Computed values

With r2SCAN+rVV10, we obtain for the reaction Si-H + HF → Si-F + H2 of one molecule with one Si-H bond in silicon-rich hydrogenated amorphous silicon nitride (SiN:H) with 13% H (modelled as Si52N56H16) (at one 1.48 Å bond picked as typical, with the attacked Si bonded to 1 H and 3 N, and the leaving H to 1 Si, at the transition state) (remark: the glass is a bond-switching model) an imaginary vibrational frequency with the remaining glass atoms frozen of 719 cm-1, a separation between the Si under attack and the departing H of 1.67 Å, a Si–F distance (attacked atom to the molecule's F) of 2.11 Å, a d(F_molecule–H_transferred) of 1.14 Å and a distance between the leaving H and the transferred H of 1.01 Å.
With HSE06 on r2SCAN geometries, we obtain for an O atom (bonded to 3 In at 2.10 to 2.15 Å) in In-Zn-O in the amorphous phase (In:Zn at. ratio 2:1) (defect-free, quenched sample 1) (remark: such values missed their lab check; a learned potential made the glass) a ¹⁷O quadrupolar coupling constant C_Q of 5.28 MHz.
With r2SCAN+rVV10//rev-vdW-DF2, we obtain for CH₃Cl* → CH₃* + Cl* on Ni(111) (remark: not checked against measurements) a reaction energy for separately adsorbed reactants and products of -1.84 eV.
Calculations on non-polar orthorhombic (Pbcn) Hf0.5Zr0.5O2 with In on 12.5% of the cation sites and Nb on 12.5% of the cation sites (stress-free, one quasi-random Hf12Zr12In4Nb4O64 cell) with HSE06 on r2SCAN+rVV10 geometries (remark: not checked against measurements) yield a theoretical band gap Eg (counting any defect levels) of 5.0 eV.